Compound, System, Method, Remark, Chlorine–germanium bond length [angstrom], r(Cl_ads–Hf_surf) [angstrom], Height above the topmost non-hydrogen atom of the adsorbate-free surface [angstrom]
"OH-terminated m-HfO2(-111) (terminal OH: 2.3 nm⁻², bridging OH: 2.3 nm⁻²)", "Cl atom (bonded to Ge, and to Hf of the surface) of intact adsorbed GeCl4, 0.76 nm⁻² coverage", r2SCAN+rVV10, "at best metastable, as a reacted form is lower", 2.42, 2.54, 1.0